Q: What does PBEsol give for YInCO (R-3m)?
A: The formation enthalpy is -1.2 eV atom⁻¹.

Q: What does MACE-MPA-0 (machine-learned potential) give for TiNbO4 (I-4m2)?
A: The V/N is 13 Å3/atom.

Task: estimate the HSE06 result for Ba3Bi2 (R-3) (on the lattice of Sr3Bi2).
Answer: computed Eg (direct) 0.250 eV

Task: estimate the HSE06 result for MgZrIrAl (F-43m).
Answer: V/N 16 Å3/atom

Task: estimate the HISS result for Sr2Cu2HgO2Se2 (I4/mmm).
Answer: V/N 19 Å3/atom

Task: estimate the G0W0+BSE result for ilmenite-type LiAsO3 (R-3).
Answer: ground-state direct-exciton binding energy 0.927 eV, lowest bright exciton energy 6.191 eV and n at 589 nm including e–h interaction 1.896

Task: estimate the r2SCAN result for BaSr2I6 (R-3m).
Answer: effective mass of electrons 0.91 m_0

Q: What does LDA give for Li3CeBi2 (P-3m1)?
A: The highest spin moment of any atom is 0.911 μ_B.

Task: estimate the PET-OMAD-S+D3(BJ) (machine-learned potential) result for GaBrI2 (C2/m).
Answer: arithmetic mean of the Voigt and Reuss shear moduli 6.11 GPa, VRH-averaged elastic modulus E 15.75 GPa and VRH Poisson's ratio 0.290

Q: What does HSE06 give for Ti2ZnSn (C2/m)?
A: The computed band gap is 0.0 eV.

Q: What does CHGNet 0.3.0 (machine-learned potential) give for Ca2Co4B4ON (Cmmm) (uniaxial strain ∥ [100]: +2.4%, transverse dimensions constant)?
A: The wavenumber of the lowest-lying optical phonon at the Brillouin zone centre (negative if imaginary) is -117.6 cm-1.

Q: What does PBEsol give for Zn2SnGeN4 (I-4)?
A: The direction-averaged hole mass mh (harmonic mean) is 0.251 m_0, the arithmetic mean of the Voigt and Reuss shear moduli is 79.32 GPa, the VRH-averaged elastic modulus E is 204.8 GPa, the c11 is 220.7 GPa and the c12 is 129.7 GPa.

Task: estimate the PBEsol result for MgZnSeS (P1).
Answer: static dielectric constant κ 10

Task: estimate the SCAN result for RbScO2 (I-42d) (remark: doubtful: it includes the strain energy of another functional's geometry).
Answer: formation enthalpy -3.0 eV atom⁻¹

Q: What does PBEsol+D3 give for ZnInAsSe (R3m) (+0.5% (0001) biaxial strain)?
A: The energy difference ΔE with respect to the unstrained lattice is 0.478 meV atom⁻¹ and the mean biaxial stress (tension positive) is 0.589 GPa.

Task: estimate the MS-B86bl result for Ni2CuAl (P4/mmm).
Answer: electronic DOS in a window of about ±0.2 eV centered on the Fermi energy 0.277 states/eV per atom and Fermi velocity averaged over the Fermi surface 4.175 10⁵ m/s